Crystal  Symmetry  System  Functional  Remark  Surface energy [J/m²]  observed
alpha-Ti  #194  (0001) facet, 9.3 Å thick  r2SCAN meta-GGA  doubtful: it includes the strain energy of another functional's geometry  2.19  Ti (P63/mmc): mean surface energy = 1.7 J/m²
monoclinic BaPSe$_3$  #14  (010) facet, 8.1 Å thick  PW91  doubtful: it includes the strain energy of another functional's geometry  0.38  -